{"formula": "Al4GaIn3As8", "sg": "Pm", "case": "In_Al[0] defect (site 2 of 4), 32-atom cell, μ_i = μ_i(pure element)", "xc": "PBEsol+D3(BJ)", "remark": "doubtful: it includes the strain energy of another functional's geometry", "defect formation energy [eV]": 0.34}
{"formula": "Al6GaP7", "sg": "R3", "case": "Cu_i[0] defect, 28-atom cell, μ_i = μ_i(pure element)", "xc": "PBEsol", "defect formation energy [eV]": 1.69}
{"formula": "Pt4Ni3Cu9", "sg": "Amm2", "case": "neutral Pt vacancy (next to 10 Cu and 2 Ni), 32-atom cell, from the pure elements", "xc": "AM05", "remark": "doubtful: it includes the strain energy of another functional's geometry", "defect formation energy [eV]": 2.35}
{"formula": "NbZrN2", "sg": "P63mc", "case": "Zr_Nb[0] defect, 32-atom cell, μ_i = μ_i(pure element)", "xc": "r2SCAN", "defect formation energy [eV]": -1.48}
{"formula": "ScYSe2", "sg": "P-3m1", "case": "Sc_Se[0] defect, 36-atom cell, μ_i = μ_i(pure element)", "xc": "PET-OMAD-S (machine-learned potential)", "defect formation energy [eV]": 6.27}
{"formula": "La3P2S", "sg": "P-3m1", "case": "neutral P vacancy, 54-atom cell, from the pure elements", "xc": "r2SCAN", "defect formation energy [eV]": 4.22}
{"formula": "SnGe11", "sg": "Pmm2", "case": "Ge_i[0] defect, Ge-rich environment, 24 atoms per supercell", "xc": "BLYP", "remark": "doubtful: it includes the strain energy of another functional's geometry", "defect formation energy [eV]": 4.41}
{"formula": "AlGa5P4Sb2", "sg": "Pmm2", "case": "V_Ga[0] defect (site 2 of 3), 48-atom cell, μ_i = μ_i(pure element)", "xc": "r2SCAN", "remark": "doubtful", "defect formation energy [eV]": 2.82}
{"formula": "Zn2RhIr2Y3Mg", "sg": "Amm2", "case": "V_Mg[0] defect, 36-atom cell, μ_i = μ_i(pure element)", "xc": "r2SCAN", "defect formation energy [eV]": 1.61}
{"formula": "CsClF6", "sg": "R-3", "case": "H_i[0] defect, 24-atom cell, μ_i = μ_i(pure element)", "xc": "PBEsol", "defect formation energy [eV]": -1.90}
{"formula": "Ni4V3Si4", "sg": "Immm", "case": "v_Ni[0] defect, 33-atom cell, μ_i = μ_i(pure element)", "xc": "LDA", "remark": "doubtful: it includes the strain energy of another functional's geometry", "defect formation energy [eV]": 1.69}
{"formula": "Ga4NPAs2", "sg": "Amm2", "case": "neutral As vacancy, 32-atom cell, from the pure elements", "xc": "r2SCAN+D4", "defect formation energy [eV]": 2.24}
{"formula": "Sn4AgPt2", "sg": "R-3m", "case": "Pt_Sn[0] defect (6-fold site), 28-atom cell, μ_i = μ_i(pure element)", "xc": "HSE06", "remark": "doubtful: it includes the strain energy of another functional's geometry", "defect formation energy [eV]": 0.77}
{"formula": "RuK4N6O12", "sg": "R-3", "case": "Ru_i[0] defect, 46-atom cell, μ_i = μ_i(pure element)", "xc": "PBEsol", "defect formation energy [eV]": 2.08}
{"formula": "Zr2PtSi2", "sg": "Immm", "case": "neutral Pt-on-Si antisite, 35-atom cell, from the pure elements", "xc": "PET-OMat-S (machine-learned potential)", "defect formation energy [eV]": 0.57}
{"formula": "ordered Si0.5Ge0.25Sn0.25", "sg": "P-3m1", "case": "Si_Sn[0] defect, 32-atom cell, μ_i = μ_i(pure element)", "xc": "PBEsol", "defect formation energy [eV]": -0.16}
{"formula": "Hf3Zr3AlBi2", "sg": "P-62m", "case": "neutral Al-on-Bi antisite, 27-atom cell, from the pure elements", "xc": "LAK", "remark": "doubtful: it includes the strain energy of another functional's geometry", "defect formation energy [eV]": -0.19}
{"formula": "Cu2AuRh", "sg": "P4/mmm", "case": "Rh_Au[0] defect, 32-atom cell, μ_i = μ_i(pure element)", "xc": "r2SCAN", "defect formation energy [eV]": 0.58}
{"formula": "Ga3Co3Ge", "sg": "R-3m", "case": "Co_Ge[0] defect, 28-atom cell, μ_i = μ_i(pure element)", "xc": "BLYP", "remark": "doubtful: it includes the strain energy of another functional's geometry", "defect formation energy [eV]": -0.52}
{"formula": "AgSrO2", "sg": "P4/mmm", "case": "V_Sr[0] defect, 32-atom cell, μ_i = μ_i(pure element)", "xc": "MACE-MPA-0 (machine-learned potential)", "defect formation energy [eV]": 6.24}
{"formula": "Sc4As3Se", "sg": "Pm-3m", "case": "neutral O interstitial, 32-atom cell, from the pure elements", "xc": "BEEF-vdW", "remark": "doubtful: it includes the strain energy of another functional's geometry", "defect formation energy [eV]": -2.03}
{"formula": "GaNiRu2Sc4", "sg": "R-3m", "case": "V_Ga[0] defect, 32-atom cell, μ_i = μ_i(pure element)", "xc": "HSE06", "remark": "doubtful: it includes the strain energy of another functional's geometry", "defect formation energy [eV]": 1.83}
{"formula": "SnAg2AsSe4", "sg": "P1", "case": "V_Ag[0] defect (site 1 of 2), 32-atom cell, μ_i = μ_i(pure element)", "xc": "PET-MAD-S 1.6 (machine-learned potential)", "defect formation energy [eV]": 0.53}
{"formula": "InZn2Au2", "sg": "I4/mmm", "case": "Au_Zn[0] defect, 25-atom cell, μ_i = μ_i(pure element)", "xc": "PET-OMAD-S (machine-learned potential)", "defect formation energy [eV]": 0.20}
{"formula": "Sn2InAu2Sb", "sg": "R3m", "case": "Au_Sn[0] defect (next to 4 Au, 3 Sb and 3 Sn), 24-atom cell, μ_i = μ_i(pure element)", "xc": "MS-B86bl", "remark": "doubtful: it includes the strain energy of another functional's geometry", "defect formation energy [eV]": 0.11}
{"formula": "G-phase Al16Ni7Ti6", "case": "V_Ti[0] defect, 29-atom cell, μ_i = μ_i(pure element)", "xc": "LDA", "remark": "doubtful: it includes the strain energy of another functional's geometry", "defect formation energy [eV]": 2.72}
{"formula": "Sn3TeSe3", "sg": "P21/m", "case": "V_Se[0] defect (4-fold site), 28-atom cell, μ_i = μ_i(pure element)", "xc": "PET-OMAD-S (machine-learned potential)", "defect formation energy [eV]": 1.00}
{"formula": "HfZrCu2Sn4", "sg": "P4mm", "case": "neutral Cu interstitial, 32-atom cell, from the pure elements", "xc": "vdW-DF3-opt2", "remark": "doubtful: it includes the strain energy of another functional's geometry", "defect formation energy [eV]": 1.01}
{"formula": "Pd2CuSn", "sg": "P4/mmm", "case": "neutral Pd-on-Sn antisite, 32-atom cell, from the pure elements", "xc": "r2SCAN+SOC", "defect formation energy [eV]": 0.26}
{"formula": "Ge13C", "sg": "I-4m2", "case": "V_Ge[0] defect (site 2 of 7), C-rich environment, 28 atoms per supercell", "xc": "MACE-MPA-0 (machine-learned potential)", "defect formation energy [eV]": 1.89}
{"formula": "AlGa2Sb3", "sg": "Pmm2", "case": "Al_Ga[0] defect (site 2 of 3), 24-atom cell, μ_i = μ_i(pure element)", "xc": "SOGGA11", "remark": "doubtful: it includes the strain energy of another functional's geometry", "defect formation energy [eV]": -0.40}
{"formula": "Sb3Te2S", "sg": "P-3m1", "case": "neutral Te vacancy (site 1 of 2), 48-atom cell, from the pure elements", "xc": "LDA", "remark": "doubtful: it includes the strain energy of another functional's geometry", "defect formation energy [eV]": 2.09}